DFT results

* trigonal Pt2ZnIn2 in P-3m1: DFT (r2SCAN) principal EFG component Vzz at the Pt site -3.96 ×10²¹ V/m², EFG asymmetry parameter η at the Pt site 0.00
* monoclinic Ba2ZnO3 in C2/c, K replacing Ba (K_{Ba}), site 8f at 0.23 0.21 0.35, in the growth that favours it most: r2SCAN with HSE06 band edges (remark: further charges may be stable) E_form (EF at midgap) -0.75 eV
* tetragonal BaAu2Al2 in I4/mmm, 197Au Mössbauer spectroscopy: DFT (r2SCAN) Mössbauer quadrupole splitting of gold 1.21 mm/s, principal EFG component Vzz at the Au site 11.4 ×10²¹ V/m², EFG asymmetry parameter η at the Au site 0.00
* tetragonal SrCoN in P4_2/mmc: r2SCAN + spin-orbit coupling magnetocrystalline anisotropy constant 1.11 MJ/m³, magneto-crystalline anisotropy energy E_MCA 0.35 meV per magnetic atom
* Ia-3d Y3Al5O12(110) on P-4m2 AlInAs2(112) [zincblende (110)]: r2SCAN+rVV10 work of separation (WoS) 1.10 J/m2, dipole-induced potential shift at the interface -1.56 eV
* tetragonal Co2HfIn in P4/mmm: r2SCAN + spin-orbit coupling orbital moment per In atom (M ∥ c) -0.001 Bohr magnetons, orbital magnetic moment of indium with spins along the a axis -0.004 Bohr magnetons
* orthorhombic MgPtZn2 in Pnma: DFT (r2SCAN) principal EFG component Vzz at the Pt site 17.2 ×10²¹ V/m², EFG asymmetry parameter η at the Pt site 0.62
* K5CuSb2 in R-3m: r2SCAN + spin-orbit coupling (remark: The undoped crystal's own electrons and holes change the coefficient by 10 μV/K or more up to 10¹⁸ per cm³ at 900 K, and the second set's often at heavier doping and lower temperature too. Those values hang on the gap, and on giving electrons and holes the same relaxation time. r2SCAN usually makes a gap too narrow. HSE06 gives these bands a gap of 1.34 eV) undoped Seebeck coefficient at 600 K in the density-of-states scattering model -1033 μV K⁻¹
* SnGe3O8 in Immm, interstitial Ge, in the growth that favours it most: r2SCAN with HSE06 band edges (remark: further charges may be stable) E_form (EF at midgap) -0.06 eV
* tetragonal Tl2VCl6 in I4/mmm: hybrid DFT (HSE06) largest absolute integrated magnetization in any V atomic sphere 0.95 Bohr magnetons
* Sc5IrAu2 in Pbam: DFT (r2SCAN) principal EFG component Vzz at the Ir site 38.4 ×10²¹ V/m², EFG asymmetry parameter η at the Ir site 0.98, magnitude of the Ir quadrupole coupling constant 758 MHz, highest Ir NQR frequency 436 MHz, principal EFG component Vzz at the Au site -30.3 ×10²¹ V/m², EFG asymmetry parameter η at the Au site 0.67
* monoclinic KAuCl4 in P2_1/c: r2SCAN+rVV10 highest K NQR frequency 0.583 MHz